Computed values

formula  symmetry  case  method  remark  formation energy [eV]
hafnium zirconium oxide Hf7ZrO16  I-4m2  neutral vacancy on the hafnium sublattice (VHf), Wyckoff 2a, (x, y, z) = (0, 0, 0), Hf-rich chemical potentials  DFT (r2SCAN)  -  14.50
layered perovskite BaLa2In2O7  -  neutral vacancy on the oxygen sublattice (VO), 4g site at (0.3, 0.7, 0), under O-rich conditions  DFT (r2SCAN)  -  4.20
CuPt-ordered Ga2AsP  R3m  neutral As vacancy, As-rich  DFT (r2SCAN)  -  3.73
Y2PtSi3  P6/mmm  neutral Si vacancy, Si-rich  DFT (r2SCAN)  -  2.35
BaAg intermetallic  Pnma  neutral vacancy on the silver sublattice (VAg), Ag-rich  DFT (r2SCAN)  -  0.74
TaPd9In2 intermetallic  P4/mmm  neutral vacancy on the palladium sublattice (VPd), Wyckoff 2e, x = 0, y = 0.5, z = 0.5, palladium-rich growth conditions  DFT (r2SCAN)  -  1.28
ScFe6Sn6 intermetallic  P6/mmm  neutral vacancy on the tin sublattice (VSn), Wyckoff 2e, x = 0, y = 0, z = 0.33, tin-rich growth conditions  DFT (r2SCAN)  ends as Sc on Sn's site beside a vacancy of Sc  1.32
calcium tin oxide CaSn2O5  P-1  neutral vacancy on the tin sublattice (VSn), under Sn-rich conditions, 2i site with fractional coordinates 0.37, 0.74, 0.76  DFT (r2SCAN)  -  8.93
spinel Si3N4  -  neutral vacancy on the silicon sublattice (VSi), lattice site 16d, (x, y, z) = (0.5, 0.5, 0.5), μ_Si at the Si-rich limit  DFT (r2SCAN)  -  9.80
strontium lanthanum tantalum oxide Sr2LaTa3O11  Immm  neutral vacancy on the oxygen sublattice (VO), Wyckoff 4j, x = 0.5, y = 0, z = 0.12, oxygen-rich growth  DFT (r2SCAN)  -  6.39
spinel CuIr2S4  -  neutral vacancy on the iridium sublattice (VIr), Ir-rich  DFT (r2SCAN)  -  2.59
platinum telluride Pt2Te3  R-3m  neutral vacancy on the tellurium sublattice (VTe), 6c site (0, 0, 0.36), under Te-rich conditions  r²SCAN+rVV10  -  2.05
SrV2(P2O7)2  P-1  neutral vacancy on the oxygen sublattice (v_O), under O-rich conditions, 2i site with fractional coordinates 0.2, 0.44, 0.65  r²SCAN+U  -  4.67
Sr3P3N7  P2/c  neutral vacancy on the nitrogen sublattice (VN), 4g site at (0.33, 0.01, 0.1), under N-rich conditions  DFT (r2SCAN)  -  3.75
Ca3SbO6  R-3  neutral vacancy on the antimony sublattice (VSb), Sb-rich growth, Wyckoff site 3b at x = 0, y = 0, z = 0.5  DFT (r2SCAN)  -  6.28
SbO(AsO4)  P212121  neutral vacancy on the antimony sublattice (VSb), Sb-rich  DFT (r2SCAN)  -  10.90